MgNbB4 (P6/mmm), spin-orbit: if heavy / r²SCAN / Allen–Dynes logarithmic average frequency 44.1 meV / clean-limit λL (r2SCAN, SOC-corrected where applicable) 45 nm / coherence length ξ of the defect-free superconductor from r2SCAN, with any correction for spin-orbit interaction 90 nm / r2SCAN Fermi-surface spread of the superconducting gap Δk, including any spin-orbit correction 37 % / λ⟨ω²⟩ (r2SCAN, with any SOC correction) 1895 meV²
Be₃Ni (Immm), spin-orbit: if heavy / r²SCAN / Allen–Dynes logarithmic average frequency 28.6 meV / λ⟨ω²⟩ (r2SCAN, with any SOC correction) 561 meV²
PtLi₃Ge₂ (I4₁/amd) / GGA-PBEsol / Allen–Dynes logarithmic average frequency 13.8 meV / London penetration depth λL in the clean limit 55 nm / superconducting coherence length in the clean limit 772 nm / λ × mean-squared phonon energy 221 meV²
PtLi₃Ge₃ (P4̄m2) / GGA-PBEsol / Allen–Dynes logarithmic average frequency 13.1 meV / λ × mean-squared phonon energy 153 meV²
WTiC₂ (R3̄m) / GGA-PBEsol / Allen–Dynes logarithmic average frequency 20.8 meV / London penetration depth λL in the clean limit 47 nm / superconducting coherence length in the clean limit 58 nm / Fermi-surface variation of the superconducting energy gap Δ 52 % / λ × mean-squared phonon energy 1101 meV²
Nb₅Si₃ (I4/mcm), spin-orbit: if heavy / r²SCAN / Allen–Dynes logarithmic average frequency 24.0 meV / λ⟨ω²⟩ (r2SCAN, with any SOC correction) 229 meV²
tetragonal Mo5Si3 (I4/mcm), spin-orbit: if heavy / r²SCAN / Allen–Dynes logarithmic average frequency 22.0 meV / clean-limit λL (r2SCAN, SOC-corrected where applicable) 70 nm / coherence length ξ of the defect-free superconductor from r2SCAN, with any correction for spin-orbit interaction 259 nm / r2SCAN Fermi-surface spread of the superconducting gap Δk, including any spin-orbit correction 40 % / λ⟨ω²⟩ (r2SCAN, with any SOC correction) 299 meV²
AlAg₃BaSi (P6̄m2) / GGA-PBEsol / Allen–Dynes logarithmic average frequency 7.3 meV / London penetration depth λL in the clean limit 58 nm / superconducting coherence length in the clean limit 108 nm / Fermi-surface variation of the superconducting energy gap Δ 76 % / λ × mean-squared phonon energy 165 meV²